Computed values

We ran DFT-HSE06 on BaGe(BO$_{3}$)$_{2}$ [R$\bar{3}$c] and found that its calculated E$_{g}$^dir is 6.40 eV.

We ran DFT-HSE06 on BaSc2Se4 [P2/m] and found that its calculated E$_{g}$^dir is 1.55 eV.

We ran DFT-HSE06 on AlPO4 [P42/m] and found that its calculated E$_{g}$^dir is 7.45 eV.

When La$_{2}$WO$_{5}$ [P4/nmm] is calculated with DFT-r2SCAN, the calculated E$_{g}$^dir is 0.31 eV.

We ran DFT-r2SCAN on BaAlRhO$_{4}$ [Pc] and found that its calculated E$_{g}$^dir is 0.67 eV.

We ran r2SCAN+U on CuMgCoO3 [C2] and found that its calculated E$_{g}$^dir is 0.97 eV.

We ran DFT-r2SCAN on rutile FeO$_{2}$ and found that its calculated E$_{g}$^dir is 0.85 eV.

When Pt$_{2}$MoO$_{7}$ [P2$_{1}$/c] is calculated with DFT-PBEsol, the calculated E$_{g}$^dir is 0.59 eV.

We ran DFT-HSE06 on GeReSeS$_{2}$ [P2$_{1}$/c] and found that its calculated E$_{g}$^dir is 1.04 eV and its calculated fundamental gap including spin–orbit effects is 0.84 eV.

When Ca2LaYMg2Ta2O12 [P1] is calculated with DFT-r2SCAN, the calculated E$_{g}$^dir is 4.98 eV.

When MgScCl$_{4}$ [P3m1] is calculated with DFT-HSE06, the calculated E$_{g}$^dir is 1.45 eV.

When Mg7Zn2Fe21O39N [Cm] is calculated with DFT-HSE06, the calculated E$_{g}$^dir is 2.16 eV.

We ran DFT-HSE06 on Mg$_{2}$Fe$_{2}$O$_{5}$ [P$\bar{3}$m1] and found that its calculated E$_{g}$^dir is 3.10 eV.

We ran DFT-HSE06 on Na2OsNbO6 [P21/c] and found that its calculated E$_{g}$^dir is 1.17 eV, its density ρ is 6.22 g/cm³ and its energy relative to competing phases is -8 meV atom⁻¹.

We ran r2SCAN0 on B$_{2}$O$_{3}$ [Cc] and found that its calculated E$_{g}$^dir is 11.27 eV, its density ρ is 3.28 g/cm³ and its energy relative to competing phases is 81 meV atom⁻¹. Experimentally, B2O3 (amorphous) has a density of 1.844 g/cm³ (298 K, glass, 18-25 C).

We ran DFT-r2SCAN on Sr2FeAuS4 [Pmm2] and found that its calculated E$_{g}$^dir is 0.97 eV.